DFT results

MnZnTe₂ (manganese zinc telluride) (No. 160); PBEsol (remark: not the ground state); highest spin magnetic moment among all atomic sites 4.227 Bohr magnetons